Simulation summary

According to r2SCAN, La4 Pt4 Sr1 (Pnma) (NSP calculation) has a calculated density of 9.91 g/cm3, a cohesive energy of 5.55 eV/atom and a N(EF) of 0.745 per eV per atom.

According to r2SCAN, Ag1 Hf2 N1 (Cmcm) has a calculated density of 12.70 g/cm3, a decomposition energy ΔEd (compound minus competing phases) of 28 meV/atom, a cohesive energy of 6.10 eV/atom and a N(EF) of 0.30 per eV per atom.

According to r2SCAN, As2 S1 Sc6 (P-62m) has a calculated density of 4.35 g/cm3, a decomposition energy ΔEd (compound minus competing phases) of 88 meV/atom, a cohesive energy of 4.77 eV/atom and a N(EF) of 0.96 per eV per atom.

At the r2SCAN level, In4 O9 Sc2 (P-3c1) shows a calculated density of 6.18 g/cm3, a decomposition energy ΔEd (compound minus competing phases) of 41 meV/atom and a cohesive energy of 5.34 eV/atom.

According to r2SCAN, As1 Po1 Rh1 (P2_13) has a calculated density of 10.15 g/cm3 and a cohesive energy of 3.87 eV/atom.

According to r2SCAN, H1 Sc16 (P3m1) (NSP calculation) has a calculated density of 2.99 g/cm3, a cohesive energy of 3.96 eV/atom and a N(EF) of 1.802 per eV per atom.

According to r2SCAN, N5 Sc4 Zr1 (Immm) has a calculated density of 4.93 g/cm3, a decomposition energy ΔEd (compound minus competing phases) of 4 meV/atom, a cohesive energy of 6.74 eV/atom and a N(EF) of 0.14 per eV per atom.

According to r2SCAN+rVV10, Na2AgAl3(P2S6)3 (C2) has a calculated density of 2.69 g/cm3, a decomposition energy ΔEd (compound minus competing phases) of 11 meV/atom and a cohesive energy of 3.78 eV/atom.